formula & system & method & remark & (-1/-2) charge transition level above the VBM of Si0.5Ge0.5 [eV] \\
\hline
a Ge vacancy near the interface of SiO2 on Si0.5Ge0.5(001) strained to Si & 3.3 Å into the Si0.5Ge0.5 from interface 2, at a site bonded to 2 Ge + 2 Si & HISS & one site in one model; one charge is only metastable; a nearby site is lower; a lower state of another sort isn't counted; includes a wider rearrangement of the stack; its rebonding leaves an atom further out short of a bond; not converged with the cell's size; the same calculation in HSE06 missed its lab check & 1.56 \\